vdW-DF-cx run on (0001)-oriented CoNi2Al4 surface (No. 166), 12.9-Å-thick slab finished: density of states within about 0.2 eV of the Fermi level = 0.196 states/eV per atom
r2SCAN meta-GGA run on Ni3Sn-type Ti3In finished: lattice constant a = 5.899 Å, lattice constant c = 4.773 Å [measured: a = 5.85 Å (Ni3Sn type)]
DFT (PBEsol) run on ScRh3Si7 (No. 167), As atom occupying a Si lattice site (8-fold site), 1-in-28 replacement finished: substitution energy = 1.05 eV
DFT (PBEsol) run on SrCuCrS3 (P21/m), neutral Cu interstitial, 24-atom cell (remark: doubtful: the moment doesn't fit the electron count, so bands are partly filled on this k-mesh) finished: net spin moment of the cell = 11.22 μB, largest spin moment on one atom = 2.628 μB
r2SCAN+D3(BJ) run on S (No. 154) finished: shear modulus (Hill average) = 8.50 GPa, Young's modulus (Hill average) = 21.75 GPa, elastic constant C11 = 13.93 GPa, elastic constant C12 = 5.53 GPa, elastic constant C13 = 10.22 GPa, elastic constant C33 = 128.8 GPa [measured: S (Fddd): Young's modulus = 19.5 GPa; S (orthorhombic, Fddd): shear modulus = 5.3 GPa (single crystal, 298 K, isotropic aggregate value)]
PET-OMAD-S+D3(BJ) (machine-learned potential) run on GaB2P3 (No. 156), Zn atom occupying a Ga lattice site (site 1 of 2), 1-in-8 replacement finished: substitution energy = 0.16 eV
r2SCAN meta-GGA run on K2Zn3O4 (C2/c), F substituting for O (site 1 of 2), 1 in 16 finished: lattice constant a = 14.78 Å, lattice constant b = 6.393 Å, lattice constant c = 5.817 Å, change in volume per atom = 2.360 %
DFT (PBEsol) run on (101)-oriented W3B2 surface (No. 127), 9.7-Å-thick slab finished: surface energy = 3.70 J/m²
vdW-DF2 run on K4InBr4Cl (I4/m) finished: hole mass (harmonic mean over directions) = 1.302 m_e
HSE06 hybrid DFT run on MgYScPd3 (I4/mmm) finished: theoretical band gap = 0.00 eV
r2SCAN meta-GGA run on chalcopyrite ZnSiP2 (No. 122), Mg atom occupying a Si lattice site, 1-in-10 replacement finished: lattice constant a = 5.381 Å, lattice constant c = 10.61 Å, mean distance from the doped site to its 4 nearest neighbours = 2.472 Å, change in volume per atom = 1.462 %
AM05 run on HfRhPtAl (No. 119), Ga atom occupying an Al lattice site, 1-in-8 replacement (remark: doubtful: it includes the strain energy of another functional's geometry) finished: substitution energy = 0.34 eV
PBEsol+DMFT run on (11-20)-oriented MnMoP2 surface (No. 194), 6.4-Å-thick slab finished: theoretical band gap = 0.00 eV
DFT (PBEsol) run on TiW2Mn (P4/nmm) finished: formation energy = -0.13 eV per atom
r2SCAN meta-GGA run on Mo2Ru5Co (P4/mmm) finished: density of states within about 0.4 eV of the Fermi level = 0.921 states/eV per atom
DFT-LDA run on (11-20)-oriented Hf2ZnN surface (No. 166), 4.8-Å-thick slab finished: work function = 3.41 eV